[DFT-r2SCAN] LaIrGe3 (I4mm): ρ (I ∥ a) at 300 K = 29 μΩ·cm, electrical resistivity along the c axis at 300 K = 21 μΩ·cm